First-principles data

r2SCAN+rVV10 run on otherwise H-saturated Si(110) surface, band of the bend of SiH bonded to Ge and two Si (2 modes per cell) at the reacting site after the step Si2H6(g) → Si2H5* + H* (at two bonded surface atoms (bare Ge and bare Ge)), supercell cross-section 1.3 nm² (remark: the product may have lower forms) finished: intensity-weighted mean harmonic frequency = 630 1/cm, harmonic frequency with H replaced by D = 472 1/cm
rev-vdW-DF2 run on amorphous SiO2 surface with 4.1 OH groups per nm², band of the antisymmetric C-H stretch of CH3 bonded to Si (4 modes per cell) at the reacting site after the step O-H* + SiMe3(NMe2) → O-SiMe2(NMe2)* + CH4, supercell cross-section 1.5 nm² (remark: such values missed their lab check in r2SCAN+rVV10; one small patch, and a learned potential made the glass; the product may have lower forms) finished: intensity-weighted mean harmonic frequency = 3024 1/cm
RPBE at r2SCAN's lattice run on 4H-silicon carbide, native carbon interstitial (C_i), 4H polytype, charge 0, Cs symmetry, local vibrational mode: the highest of 4, mainly a stretch of C-C (remark: the ground state's spin is unsure) finished: harmonic wavenumber = 1456 1/cm
PBEsol at r2SCAN's lattice run on α-aluminium oxide in R-3c, complex of a calcium atom occupying an aluminum lattice site and a carbon atom occupying an aluminum lattice site (Ca_Al–C_Al), charge 0, C1 symmetry, local vibrational mode: the 2nd highest of 3 (remark: its lab check passed, but had no case like this) finished: harmonic wavenumber = 1344 1/cm
ωB97X-D3(BJ) run on gaseous Ge(SH)⁻, triplet, anion of: (sulfanyl)germanium finished: ω_harm (mode 1 of 3, numbered by increasing wavenumber) = 302 1/cm, ω_harm (mode 2 of 3, numbered by increasing wavenumber) = 568 1/cm, ω_harm (mode 3 of 3, numbered by increasing wavenumber) = 2726 1/cm
DFT-PBEsol run on β-Si3N4(0001) with 6.0 NH2 and 6.0 NH per nm², band of the Si-C stretch of CH3 bonded to Si (mixed with the skeletal bend at Si bonded to C and three N; the higher in wavenumber of 2 such; one mode per cell) at the reacting site after the step N-H* + SiMe2(NMe2)2 → N-SiMe(NMe2)2* + CH4, 1.5 nm² cell (remark: such values missed their lab check in r2SCAN+rVV10; the product may have lower forms) finished: harmonic wavenumber = 737 1/cm
PBEsol at r2SCAN's lattice run on monoclinic hafnium dioxide, complex of a niobium atom occupying a hafnium lattice site and a carbon atom occupying an oxygen lattice site (Nb_Hf–C_O), charge +3, at a 3-fold site of O, C1 symmetry, local vibrational mode: the only one (remark: its lab check passed, but had no case like this; the structure may be metastable in r2SCAN) finished: harmonic wavenumber = 913 1/cm
PBEsol at r2SCAN's lattice run on hafnon (hafnium orthosilicate), complex of the hydrogen interstitial and silicon on the hafnium site (H_i–Si_Hf), charge -1, C1 symmetry, local vibrational mode: the highest of 4, mainly a stretch of Si-H finished: harmonic wavenumber = 2538 1/cm